Computed values

1. tetragonal ordered Sr$_{0.5}$Ca$_{0.5}$CuO$_{2}$ (space group #123), +1% (001) biaxial strain: DFT (PBEsol) unit-cell edge length a 3.893 Å, cell length c 6.534 Å, ρ 5.346 g/cm3, mean NN distance 2.096 Å, shortest center-to-vertex distance in the Ca coordination polyhedron 2.486 Å, distance from calcium to the furthest atom in its first coordination sphere 2.486 Å